Simulation summary

crystal & symmetry & system & method & result \\
\hline
YTaN2O & Pmc21 & - & MACE-MPA-0 (machine-learned potential) & elastic Debye temperature 355.4 K \\
ZrNbRh6 & P63/mmc & - & r2SCAN & lattice constant a 5.525 Å; lattice constant c 8.955 Å \\
Ca2MnI6 & - & Cu substituting for Mn in a sheet, 1 in 4 & HSE06 & net spin moment of the cell 16 μB; largest spin moment on one atom 4.724 μB \\
CoPt6Ni5 & P4/mmm & neutral Pt vacancy (V_Pt) (next to 2 Co, 6 Ni and 4 Pt), 48-site supercell, all Δμ = 0 relative to the elemental phases & r2SCAN & defect formation energy 1.85 eV \\